r2SCAN+U+rVV10 run on LiTi2I6 (P-1) finished: heat of formation = -1.04 eV per atom
r2SCAN+rVV10 run on HoRbSeS (R3m) finished: heat of formation = -2.10 eV per atom
DFT (r2SCAN) run on Sn2Zn2Sr (P4/nmm) finished: heat of formation = -0.40 eV per atom
DFT (r2SCAN) run on Mg4Sc (R-3m) finished: heat of formation = 0.03 eV per atom
DFT (r2SCAN) run on La4CTe (C2/c) finished: heat of formation = -0.66 eV per atom
DFT (r2SCAN) run on La3Ni2RhSn3 (P-62m) finished: heat of formation = -0.74 eV per atom
DFT (r2SCAN) run on Au2PdRhSr8 (P2/m) finished: heat of formation = -0.45 eV per atom
DFT (r2SCAN) run on Mn3ScC (Pm-3m) finished: heat of formation = -0.10 eV per atom
r2SCAN+rVV10 run on La4CoPdI2 (P2/m) finished: heat of formation = -0.89 eV per atom
DFT (r2SCAN) run on Zn2PCl (I-42d) finished: heat of formation = -0.68 eV per atom
DFT (r2SCAN) run on Ni3ScC (Pm-3m) finished: heat of formation = -0.24 eV per atom
r2SCAN+rVV10 run on LaTlNaCl5 (C2/c) finished: heat of formation = -2.16 eV per atom
DFT (r2SCAN) run on InCu3Pd4 (I4/mmm) finished: heat of formation = -0.30 eV per atom
DFT (r2SCAN) run on CePS (Pnma) finished: heat of formation = -1.83 eV per atom
r2SCAN+rVV10 run on Bi4Ag3Y3 (I-43d) finished: heat of formation = -0.56 eV per atom
DFT (r2SCAN) run on Mg3Gd (Fm-3m) finished: heat of formation = -0.10 eV per atom
DFT (r2SCAN) run on SrTlF3 (R3c) finished: heat of formation = -3.21 eV per atom
DFT (r2SCAN) run on Zr8C4O3 (C2/m) finished: heat of formation = -1.72 eV per atom
DFT (r2SCAN) run on CuMoZrHf (F-43m) finished: heat of formation = -0.07 eV per atom
DFT (r2SCAN) run on Sb4O5Br2 (P21/c) finished: heat of formation = -1.27 eV per atom
r2SCAN+U+rVV10 run on CrCs4Cl6 (P4/mnc) finished: heat of formation = -2.01 eV per atom
DFT (r2SCAN) run on Cd2BaGe2 (I4/mmm) finished: heat of formation = -0.42 eV per atom
DFT (r2SCAN) run on PbTlCsF6 (P312) finished: heat of formation = -2.40 eV per atom
r2SCAN+rVV10 run on EuCs2Cl4 (I4/mmm) finished: heat of formation = -2.53 eV per atom